| compound | space group | functional | result |
|---|---|---|---|
| BaSrCa2Au | P4/mmm | r²SCAN | size of the Sr NMR quadrupolar coupling C<sub>Q</sub> 69.2 MHz; highest-frequency Sr NQR line 11.5 MHz; electric field gradient (EFG) V<sub>zz</sub> at calcium nuclei -4.32 ×10²¹ V/m²; asymmetry parameter η of the Ca EFG tensor 0.01; size of the Ca NMR quadrupolar coupling C<sub>Q</sub> 4.26 MHz; highest-frequency Ca NQR line 0.914 MHz |
| Lu2Ir2O7 | Fd-3m | r²SCAN | size of the Ir NMR quadrupolar coupling C<sub>Q</sub> 187 MHz; highest-frequency Ir NQR line 93.4 MHz |
| Cu<sub>2</sub>AuAl | P4/mmm | r²SCAN | size of the Au NMR quadrupolar coupling C<sub>Q</sub> 96.6 MHz; highest-frequency Au NQR line 48.3 MHz |
| Cu<sub>2</sub>HgI<sub>3</sub>Br | Cm | r²SCAN+rVV10 | size of the Hg NMR quadrupolar coupling C<sub>Q</sub> 67.2 MHz; highest-frequency Hg NQR line 33.7 MHz |
| Ca<sub>3</sub>CuIrO<sub>6</sub> | C2/c | r²SCAN | size of the Ir NMR quadrupolar coupling C<sub>Q</sub> 535 MHz; highest-frequency Ir NQR line 278 MHz |
| MgHf<sub>2</sub>Ir<sub>2</sub> | P4/mbm | r²SCAN | size of the Hf NMR quadrupolar coupling C<sub>Q</sub> 1708 MHz; highest-frequency Hf NQR line 362 MHz; electric field gradient (EFG) V<sub>zz</sub> at iridium nuclei 7.51 ×10²¹ V/m²; asymmetry parameter η of the Ir EFG tensor 0.99; size of the Ir NMR quadrupolar coupling C<sub>Q</sub> 148 MHz; highest-frequency Ir NQR line 85.3 MHz |
| SrPd<sub>3</sub>Pt<sub>2</sub> | P6/mmm | r²SCAN | size of the Pd NMR quadrupolar coupling C<sub>Q</sub> 24.4 MHz; highest-frequency Pd NQR line 7.04 MHz; electric field gradient (EFG) V<sub>zz</sub> at platinum nuclei -4.89 ×10²¹ V/m²; asymmetry parameter η of the Pt EFG tensor 0.00 |
| ScAuZn3 | Imm2 | r²SCAN | size of the Au NMR quadrupolar coupling C<sub>Q</sub> 69.4 MHz; highest-frequency Au NQR line 38.9 MHz |
| Nb<sub>2</sub>Ir<sub>2</sub>InSb | I-42d | r²SCAN | size of the Ir NMR quadrupolar coupling C<sub>Q</sub> 128 MHz; highest-frequency Ir NQR line 71.3 MHz |
| ZnAu<sub>2</sub>F<sub>8</sub> | P4/mcc | r²SCAN | size of the Au NMR quadrupolar coupling C<sub>Q</sub> 315 MHz; highest-frequency Au NQR line 158 MHz |
| NiRh<sub>4</sub>Ir | Cmc2<sub>1</sub> | r²SCAN | size of the Ir NMR quadrupolar coupling C<sub>Q</sub> 52.9 MHz; highest-frequency Ir NQR line 29.7 MHz |
| Ir<sub>2</sub>HfSn | P6<sub>3</sub>/mmc | r²SCAN | size of the Ir NMR quadrupolar coupling C<sub>Q</sub> 490 MHz; highest-frequency Ir NQR line 245 MHz |